- CdIn2GeN4 (space group I-42m): r2SCAN total magnetic moment per atom 0.00 μB per atom
- IrPtCu2Be4 (space group I4/mmm), (100) surface: r2SCAN surface formation energy 2.05 J m⁻²
- Ta5Sn2C4 (space group P-3m1), neutral tin-site vacancy, in the tin-rich limit: r2SCAN defect formation energy 0.54 eV
- SrPbS2 (space group R-3m), neutral sulfur-site vacancy, in the sulfur-rich limit: r2SCAN+rVV10 defect formation energy 3.61 eV
- AgV4S8 (space group Cm): r2SCAN highest magnetic moment on any atom 1.41 Bohr magnetons, magnetization 0.23 T, magnitude of the spin polarization at the Fermi level 100 %
- Ti10O19 (space group C2/m), (010) surface: PBEsol surface formation energy 0.71 J m⁻²
- AlTcN2 (space group P-4m2): r2SCAN total magnetic moment per atom 0.00 μB per atom
- Ca4MnSi3 (space group I4/mcm): r2SCAN D_calc 2.54 g cm⁻³, decomposition energy (negative if stable) 105 meV/atom, cohesive energy per atom 3.65 eV per atom, density of states at the Fermi energy 0.16 per eV per atom